Simulation summary

Q: What does r2SCAN give for rhombohedral Na₄GaVO₄ (space group R3̄m)?
A: The largest atomic magnetic moment is 1.58 μB, the magnetisation μ0M is 0.00 T, the Fermi-level spin polarization magnitude is 0.00 % and the FM stabilisation energy against the most favourable competing order is -50 meV per magnetic atom.

Task: estimate the HSE06 result for rhombohedral Tl₂MgTe₂ (space group R3̄m).
Answer: computed electronic band gap 0.00 eV